DFT (LDA) run on NaNCO (R3m), at 8 GPa finished: calculated minimum vertical band gap = 4.643 eV
MACE-MPA-0 (machine-learned potential) run on tetragonal Sc5Mn4Pd (P4/mmm, tetragonal) finished: lowest ω_opt(Γ) (< 0 if imaginary) = 57.04 1/cm